Computed values

According to ωB97M-V without VV10//ωB97X-D3(BJ), gaseous MgH(OH) (name: hydrido(hydroxo)magnesium) has a μ of 0.53 D.
According to ωB97M-V without VV10//ωB97X-D3(BJ), gaseous WF4 (name: tungsten tetrafluoride) has a μ of 0.00 D.
According to rev-vdW-DF2, gaseous Nb(acac)(OEt)4 (from the crystal with space group P21/c, 4 formula units per primitive cell, hypothetical packing copied from the Ta analogue) has a dipole moment μ of 3.97 D and a ⟨Nb–O⟩ of 1.998 Å.
According to PBE0-D3(BJ), gaseous WCl5(NCO) has a dipole moment of 0.61 D, an energy of the highest occupied molecular orbital of -9.04 eV, a calculated HOMO-LUMO separation of 4.01 eV, an E_ZPVE of 53.8 kJ mol⁻¹, a S° at T = 298 K of 461 J/(mol K) and a strongest infrared absorption peak, harmonic wavenumber of 2338 cm⁻¹.
According to scalar-relativistic r²SCAN, an isolated pair of neutral P and Hg atoms (lowest electronic state found, positive if the Hg end is positive) has an electric dipole moment μ(r = 0.6 Å) of 2.72 D, an electric dipole moment μ(r = 0.7 Å) of -1.00 D, an electric dipole moment μ(r = 0.8 Å) of 1.37 D, an electric dipole moment μ(r = 0.9 Å) of 1.43 D, an electric dipole moment μ(r = 1 Å) of -0.03 D and an electric dipole moment μ(r = 1.1 Å) of 0.52 D.
According to ωB97X-D3(BJ), gaseous SiCl3 has a dipole moment μ of 0.59 D.
At the PBE0-D3(BJ) level, gaseous TaCl4(NC4H8) (NC4H8: pyrrolidino) shows a dipole moment of 5.03 D, an energy of the highest occupied molecular orbital of -7.79 eV, a calculated HOMO-LUMO separation of 4.95 eV, an E_ZPVE of 327.7 kJ mol⁻¹, a S° at T = 298 K of 487 J/(mol K) and a strongest infrared absorption peak, harmonic wavenumber of 354 cm⁻¹.
At the ωB97M-V without VV10//ωB97X-D3(BJ) level, gaseous MoBr3 (name: molybdenum tribromide) shows a μ of 0.00 D.
According to ωB97M-V without VV10//ωB97X-D3(BJ), gaseous MoH2F2 (name: difluorodihydridomolybdenum) (remark: a ground state's spin is unsure) has a μ of 0.21 D.
According to scalar-relativistic r²SCAN, an isolated system of one neutral indium atom and one neutral lead atom (lowest state found, positive when the dipole vector (− to +) points toward Pb) has an electric dipole moment μ(r = 1.5 Å) of 0.01 D, an electric dipole moment μ(r = 1.6 Å) of -0.12 D, an electric dipole moment μ(r = 1.8 Å) of -0.37 D, an electric dipole moment μ(r = 2 Å) of -0.61 D, an electric dipole moment μ(r = 2.2 Å) of 0.01 D and an electric dipole moment μ(r = 2.4 Å) of -0.21 D.
At the ωB97X-D3(BJ) level, gaseous Hf(cyclo[NSiH2NHSiH2])(CH3)Cp2 shows a dipole moment μ of 1.57 D.
At the PBE0-D3(BJ) level, gaseous Ta(SiMe3)Cl4 shows a dipole moment of 1.60 D, an energy of the highest occupied molecular orbital of -7.23 eV, a calculated HOMO-LUMO separation of 4.26 eV, an E_ZPVE of 306.9 kJ mol⁻¹, a S° at T = 298 K of 538 J/(mol K) and a strongest infrared absorption peak, harmonic wavenumber of 857 cm⁻¹.
At the ωB97M-V without VV10//ωB97X-D3(BJ) level, gaseous IrOBr2 (name: dibromooxoiridium) shows a μ of 0.57 D.
According to PBE0-D3(BJ), gaseous GaEt3(NMe3) has a dipole moment of 4.17 D, an energy of the highest occupied molecular orbital of -6.22 eV, a calculated HOMO-LUMO separation of 5.83 eV, an E_ZPVE of 833.6 kJ mol⁻¹, a S° at T = 298 K of 558 J/(mol K) and a strongest infrared absorption peak, harmonic wavenumber of 3017 cm⁻¹.
At the ωB97X-D3(BJ) level, gaseous PtH2(acac)2 (acac: acetylacetonate) shows a dipole moment μ of 2.89 D.
At the PBE0-D3(BJ) level, gaseous MgCp2(PMe3) shows a dipole moment of 4.94 D, an energy of the highest occupied molecular orbital of -5.72 eV, a calculated HOMO-LUMO separation of 5.26 eV, an E_ZPVE of 738.4 kJ mol⁻¹, a S° at T = 298 K of 560 J/(mol K) and a strongest infrared absorption peak, harmonic wavenumber of 780 cm⁻¹.